Calculated properties

* Fe$_{2}$Ni$_{5}$Pd$_{2}$ (C2/m): DFT (r2SCAN) elastic constant (C44) 119 GPa, elastic constant (C55) 109 GPa, elastic constant (C66) 116 GPa, elastic constant (C15) 3.6 GPa, elastic constant (C25) 0.8 GPa, elastic constant (C35) -3.4 GPa
* YMg11Au (C2/m): DFT (r2SCAN) elastic constant (C44) 43.5 GPa, elastic constant (C55) 33.4 GPa, elastic constant (C66) 28.8 GPa, elastic constant (C15) 0.5 GPa, elastic constant (C25) -5.1 GPa, elastic constant (C35) -0.4 GPa